Calculated properties

Calculations on a P atom (bonded to 3 O and C) of intact adsorbed BuPO3H2 on hydroxylated (-111) face of monoclinic-phase HfO2 bearing 2.3 terminal and 2.3 bridging OH groups per square nanometer (coverage 0.76 per nm²) with r2SCAN+rVV10 (remark: at best metastable, as a reacted form is lower) yield a shortest bond length P-O of 1.51 Å, a longest bond length P-O of 1.56 Å, a bond length P-C of 1.79 Å and a height above the adsorbate-free surface's top heavy atom of 1.6 Å.